Simulation summary

r²SCAN predicts that an O atom (bonded to 3 In and 1 Zn; 3.44 Å from the defect) at an O vacancy (charge 0; the missing O was bonded to 4 In; nearest metals In at 1.4 Å, In at 2.0 Å, In at 2.4 Å, In at 2.8 Å and Zn at 3.7 Å) in amorphous ternary oxide containing indium and zinc in a mole ratio of 2 to 1 (remark: not checked against measurements; a learned potential made the glass; with the core hole its sign may differ) has an initial-state O 1s binding-energy shift (relative to its element's mean in the defect-free film) of -0.16 eV and an initial-state O 1s binding-energy shift (relative to the same atom without the defect) of 0.01 eV.

r²SCAN predicts that an O atom (bonded to 1 In and 2 Zn; to 2 In and 2 Zn without the defect; 1.74 Å from the defect) at interstitial H (charge -1; as a hydroxyl; nearest metals Zn at 2.3 Å, Zn at 2.4 Å, In at 2.8 Å, Zn at 3.0 Å and In at 3.0 Å) in amorphous ternary oxide containing indium and zinc in a mole ratio of 1 to 2 (remark: not checked against measurements; a learned potential made the glass; it may ionize in a larger cell; metals trap two of the electrons, and in HSE06 such forms are almost never as stable as charge +1; without the cell's charged background, about 0.2 eV higher per unit of positive charge; with the core hole its sign may differ) has an initial-state O 1s binding-energy shift (relative to its element's mean in the defect-free film) of -0.67 eV and an initial-state O 1s binding-energy shift (relative to the same atom without the defect) of -0.57 eV.

r²SCAN predicts that an O atom (bonded to 1 Ga and 3 Zn; 2.64 Å from the defect) at interstitial H (charge -1; as a hydroxyl; nearest metals Zn at 2.4 Å, Zn at 2.4 Å, Zn at 2.4 Å, Ga at 2.6 Å and In at 2.7 Å) in non-crystalline In–Ga–Zn oxide with [In]:[Ga]:[Zn] = 1:3:2 (remark: not checked against measurements; a learned potential made the glass; metals trap two of the electrons, and in HSE06 such forms are almost never as stable as charge +1; includes a lasting rearrangement of the glass; without the cell's charged background, about 0.2 eV higher per unit of positive charge; with the core hole its sign may differ) has an initial-state O 1s binding-energy shift (relative to its element's mean in the defect-free film) of -0.56 eV and an initial-state O 1s binding-energy shift (relative to the same atom without the defect) of -0.39 eV.

r²SCAN gives an O atom (bonded to 3 Ga; 3.36 Å from the defect) at an O vacancy (charge 0; the missing O was bonded to 1 In and 2 Ga; nearest metals In at 1.8 Å, Ga at 1.8 Å, Ga at 3.0 Å, Ga at 3.1 Å and Ga at 3.5 Å) in amorphous ternary oxide containing indium and gallium in a mole ratio of 1 to 5 (remark: not checked against measurements; a learned potential made the glass; with the core hole its sign may differ) an initial-state O 1s binding-energy shift (relative to its element's mean in the defect-free film) of 0.00 eV and an initial-state O 1s binding-energy shift (relative to the same atom without the defect) of -0.46 eV.

r²SCAN predicts that an O atom (bonded to 2 In and 1 Ga; 1.66 Å from the defect) at interstitial H (charge +1; as a hydroxyl; nearest metals In at 2.4 Å, Ga at 2.4 Å, Ga at 2.5 Å, In at 2.6 Å and In at 3.8 Å) in amorphous ternary oxide containing indium and gallium in a mole ratio of 1 to 1 (remark: not checked against measurements; a learned potential made the glass; without the cell's charged background, about 0.2 eV higher per unit of positive charge; with the core hole its sign may differ) has an initial-state O 1s binding-energy shift (relative to its element's mean in the defect-free film) of 0.40 eV and an initial-state O 1s binding-energy shift (relative to the same atom without the defect) of 0.58 eV.

r²SCAN predicts that an O atom (bonded to 2 In and 1 Ga; 3.14 Å from the defect) at an O vacancy with one H 2.8 Å away (charge -1; as H on metal; the missing O was bonded to 4 In; the metals nearest to the vacant site are In at 1.7 Å, In at 2.0 Å, In at 2.2 Å, In at 2.4 Å and Ga at 3.4 Å) in amorphous In-Ga-Zn oxide (In:Ga:Zn = 3:2:1) (remark: not checked against measurements; a learned potential made the glass; it may ionize in a larger cell; metals trap two of the electrons, and in HSE06 such forms are almost never as stable as charge +1; without the cell's charged background, about 0.2 eV higher per unit of positive charge; with the core hole its sign may differ) has an initial-state O 1s binding-energy shift (relative to its element's mean in the defect-free film) of -0.60 eV and an initial-state O 1s binding-energy shift (relative to the same atom without the defect) of -0.06 eV.

r²SCAN predicts that an O atom (neighbours Ga at 1.84 Å (which has 4 O), Ga at 1.89 Å (4 O), In at 2.18 Å (5 O); 3.05 Å from the defect) at an O vacancy holding one H (charge -1; as H on metal; the missing O was bonded to 1 In and 2 Ga; nearest metals In at 1.5 Å, Ga at 2.1 Å, Ga at 2.1 Å, In at 3.2 Å and Ga at 3.4 Å) in amorphous ternary oxide containing indium and gallium in a mole ratio of 2 to 1 (remark: not checked against measurements; a learned potential made the glass; the structure isn't a minimum in HSE06; it may ionize in a larger cell; metals trap two of the electrons, and in HSE06 such forms are almost never as stable as charge +1; without the cell's charged background, about 0.2 eV higher per unit of positive charge; with the core hole its sign may differ) has an initial-state O 1s binding-energy shift (relative to its element's mean in the defect-free film) of 0.32 eV and an initial-state O 1s binding-energy shift (relative to the same atom without the defect) of -0.55 eV.

r²SCAN predicts that an O atom (bonded to 2 In and 2 Zn; 3.40 Å from the defect) at an O vacancy with one H 2.2 Å away (charge -1; as H on metal; the missing O was bonded to 2 In and 1 Zn; the metals nearest to the vacant site are Zn at 1.7 Å, In at 1.7 Å, In at 1.9 Å, Zn at 3.1 Å and Zn at 3.5 Å) in amorphous In-Zn oxide (In:Zn = 1:1) (remark: not checked against measurements; a learned potential made the glass; it may ionize in a larger cell; metals trap two of the electrons, and in HSE06 such forms are almost never as stable as charge +1; without the cell's charged background, about 0.2 eV higher per unit of positive charge; with the core hole its sign may differ) has an initial-state O 1s binding-energy shift (relative to its element's mean in the defect-free film) of -0.08 eV and an initial-state O 1s binding-energy shift (relative to the same atom without the defect) of -0.15 eV.

r²SCAN gives an O vacancy holding one H (charge +1) in non-crystalline In–Ga–Zn oxide with [In]:[Ga]:[Zn] = 1:4:1 (remark: not checked against measurements; a learned potential made the glass; without the cell's charged background, about 0.2 eV higher per unit of positive charge; with the core hole its sign may differ; some sites include a lasting rearrangement of the glass) an initial-state O 1s binding-energy shift (averaged over the O within 4 Å of the defect, relative to the same atoms without it, mean over 24 sites) of 0.13 eV, an initial-state O 1s binding-energy shift (averaged over the O within 4 Å of the defect, relative to the same atoms without it, lowest of 24 sites) of -0.30 eV and an initial-state O 1s binding-energy shift (averaged over the O within 4 Å of the defect, relative to the same atoms without it, highest of 24 sites) of 0.30 eV.

r²SCAN gives an O atom (bonded to 3 In and 1 Zn; 2.89 Å from the defect) at interstitial H (charge +1; as a hydroxyl; nearest metals Zn at 2.5 Å, Zn at 2.5 Å, In at 2.7 Å, In at 2.7 Å and In at 2.8 Å) in amorphous ternary oxide containing indium and zinc in a mole ratio of 5 to 1 (remark: not checked against measurements; a learned potential made the glass; without the cell's charged background, about 0.2 eV higher per unit of positive charge; with the core hole its sign may differ) an initial-state O 1s binding-energy shift (relative to its element's mean in the defect-free film) of -0.16 eV and an initial-state O 1s binding-energy shift (relative to the same atom without the defect) of -0.09 eV.

r²SCAN predicts that an O atom (bonded to 2 Ga and 1 Zn; 3.22 Å from the defect) at an O vacancy (charge +2; the missing O was bonded to 2 Ga and 2 Zn; nearest metals Ga at 2.2 Å, Ga at 2.4 Å, Zn at 2.5 Å, Zn at 2.8 Å and Ga at 3.4 Å) in amorphous ternary oxide containing gallium and zinc in a mole ratio of 5 to 1 (remark: not checked against measurements; a learned potential made the glass; without the cell's charged background, about 0.2 eV higher per unit of positive charge; with the core hole its sign may differ) has an initial-state O 1s binding-energy shift (relative to its element's mean in the defect-free film) of -0.41 eV and an initial-state O 1s binding-energy shift (relative to the same atom without the defect) of 0.24 eV.

r²SCAN predicts that an O atom (bonded to 2 In and 1 Ga; 3.93 Å from the defect) at interstitial H (charge +1; as a hydroxyl; nearest metals Ga at 2.3 Å, In at 2.7 Å, Ga at 3.1 Å, In at 3.3 Å and Ga at 3.3 Å) in amorphous ternary oxide containing indium and gallium in a mole ratio of 1 to 2 (remark: not checked against measurements; a learned potential made the glass; without the cell's charged background, about 0.2 eV higher per unit of positive charge; with the core hole its sign may differ) has an initial-state O 1s binding-energy shift (relative to its element's mean in the defect-free film) of 0.15 eV and an initial-state O 1s binding-energy shift (relative to the same atom without the defect) of 0.44 eV.

r²SCAN predicts that an O atom (bonded to 1 In, 1 Ga and 2 Zn; 3.75 Å from the defect) at an O vacancy (charge 0; the missing O was bonded to 2 In and 1 Zn; nearest metals In at 1.7 Å, In at 1.9 Å, Zn at 2.0 Å, Zn at 2.9 Å and Ga at 3.6 Å) in non-crystalline In–Ga–Zn oxide with [In]:[Ga]:[Zn] = 2:1:2 (remark: not checked against measurements; a learned potential made the glass; with the core hole its sign may differ) has an initial-state O 1s binding-energy shift (relative to its element's mean in the defect-free film) of 0.30 eV and an initial-state O 1s binding-energy shift (relative to the same atom without the defect) of 0.00 eV.

r²SCAN gives an O atom (neighbours Ga at 1.84 Å (which has 4 O), In at 2.10 Å (5 O), In at 2.18 Å (6 O)) in amorphous In-Ga-Zn oxide (In:Ga:Zn = 2:3:1) (defect-free, quenched sample 8) (remark: not checked against measurements; a learned potential made the glass) an initial-state O 1s binding-energy shift (relative to its element's mean in the defect-free film) of -0.38 eV.

r²SCAN gives an O atom (neighbours Zn at 1.90 Å (which has 4 O), Zn at 1.92 Å (4 O), Zn at 1.96 Å (4 O), Zn at 2.34 Å (4 O); 2.35 Å from the defect) at an O vacancy (charge 0; the missing O was bonded to 1 Ga and 3 Zn; nearest metals Zn at 1.5 Å, Ga at 1.6 Å, Zn at 2.0 Å, Zn at 2.7 Å and Zn at 3.5 Å) in amorphous In-Ga-Zn oxide (In:Ga:Zn = 1:3:6) (remark: not checked against measurements; a learned potential made the glass; with the core hole its sign may differ) an initial-state O 1s binding-energy shift (relative to its element's mean in the defect-free film) of 0.19 eV and an initial-state O 1s binding-energy shift (relative to the same atom without the defect) of 0.79 eV.

r²SCAN gives an O atom (bonded to 2 Ga and 1 Zn; 3.54 Å from the defect) at interstitial H (charge -1; as H on metal; nearest metals Zn at 1.6 Å, Zn at 2.2 Å, Zn at 2.4 Å, Zn at 2.8 Å and Ga at 2.8 Å) in amorphous ternary oxide containing gallium and zinc in a mole ratio of 1 to 1 (remark: not checked against measurements; a learned potential made the glass; usually not the lowest form at this charge; includes a lasting rearrangement of the glass; without the cell's charged background, about 0.2 eV higher per unit of positive charge; with the core hole its sign may differ) an initial-state O 1s binding-energy shift (relative to its element's mean in the defect-free film) of 0.16 eV and an initial-state O 1s binding-energy shift (relative to the same atom without the defect) of -0.06 eV.

r²SCAN predicts that an O atom (bonded to 2 In and 2 Zn; 2.97 Å from the defect) at an O vacancy (charge 0; the missing O was bonded to 3 In and 2 Zn; nearest metals In at 1.5 Å, In at 2.3 Å, In at 2.4 Å, Zn at 2.4 Å and Zn at 2.5 Å) in non-crystalline In–Ga–Zn oxide with [In]:[Ga]:[Zn] = 4:1:1 (remark: not checked against measurements; a learned potential made the glass; with the core hole its sign may differ) has an initial-state O 1s binding-energy shift (relative to its element's mean in the defect-free film) of 0.50 eV and an initial-state O 1s binding-energy shift (relative to the same atom without the defect) of 0.25 eV.

r²SCAN gives an O atom (bonded to 1 In and 3 Zn; to 2 In and 2 Zn without the defect; 3.70 Å from the defect) at interstitial H (charge +1; as a hydroxyl; nearest metals Ga at 2.4 Å, Ga at 2.6 Å, In at 2.8 Å, In at 3.1 Å and Zn at 3.3 Å) in a-InGaZnO4 at a low density of 5.24 g/cm³ (remark: not checked against measurements; a learned potential made the glass; includes a lasting rearrangement of the glass; without the cell's charged background, about 0.2 eV higher per unit of positive charge; with the core hole its sign may differ) an initial-state O 1s binding-energy shift (relative to its element's mean in the defect-free film) of -0.11 eV and an initial-state O 1s binding-energy shift (relative to the same atom without the defect) of 0.01 eV.

r²SCAN gives an O atom (bonded to 3 Ga; 3.23 Å from the defect) at an O vacancy (charge +2; the missing O was bonded to 3 Ga; nearest metals Ga at 1.9 Å, Ga at 1.9 Å, Ga at 2.0 Å, Ga at 3.1 Å and Ga at 3.2 Å) in amorphous Ga2O3 (remark: not checked against measurements; a learned potential made the glass; without the cell's charged background, about 0.2 eV higher per unit of positive charge; with the core hole its sign may differ) an initial-state O 1s binding-energy shift (relative to its element's mean in the defect-free film) of 0.28 eV and an initial-state O 1s binding-energy shift (relative to the same atom without the defect) of 0.08 eV.

r²SCAN predicts that an O atom (bonded to 2 In and 1 Zn; 3.02 Å from the defect) at an O vacancy with one H 3.9 Å away (charge -1; as H on metal; the missing O was bonded to 2 In and 1 Zn; the metals nearest to the vacant site are Ga at 1.1 Å, Zn at 1.8 Å, Zn at 2.0 Å, In at 3.3 Å and Zn at 3.4 Å) in amorphous In-Ga-Zn oxide (In:Ga:Zn = 3:1:1) (remark: not checked against measurements; a learned potential made the glass; it may ionize in a larger cell; metals trap two of the electrons, and in HSE06 such forms are almost never as stable as charge +1; without the cell's charged background, about 0.2 eV higher per unit of positive charge; with the core hole its sign may differ) has an initial-state O 1s binding-energy shift (relative to its element's mean in the defect-free film) of -0.61 eV and an initial-state O 1s binding-energy shift (relative to the same atom without the defect) of -0.07 eV.

r²SCAN gives an O atom (bonded to 2 In and 1 Ga; to 3 In without the defect; 2.90 Å from the defect) at an O vacancy (charge +2; the missing O was bonded to 2 In and 2 Zn; nearest metals Zn at 2.2 Å, In at 2.2 Å, Zn at 2.6 Å, In at 2.6 Å and Ga at 3.3 Å) in non-crystalline In–Ga–Zn oxide with [In]:[Ga]:[Zn] = 5:1:6 (remark: not checked against measurements; a learned potential made the glass; without the cell's charged background, about 0.2 eV higher per unit of positive charge; with the core hole its sign may differ) an initial-state O 1s binding-energy shift (relative to its element's mean in the defect-free film) of 0.03 eV and an initial-state O 1s binding-energy shift (relative to the same atom without the defect) of 0.55 eV.

r²SCAN predicts that an O atom (bonded to 4 Zn; 2.59 Å from the defect) at an O vacancy (charge 0; the missing O was bonded to 4 Zn; nearest metals Zn at 1.3 Å, Zn at 1.7 Å, Zn at 1.8 Å, Zn at 2.9 Å and Zn at 3.5 Å) in amorphous ternary oxide containing gallium and zinc in a mole ratio of 1 to 5 (remark: not checked against measurements; a learned potential made the glass; with the core hole its sign may differ) has an initial-state O 1s binding-energy shift (relative to its element's mean in the defect-free film) of -0.19 eV and an initial-state O 1s binding-energy shift (relative to the same atom without the defect) of -0.32 eV.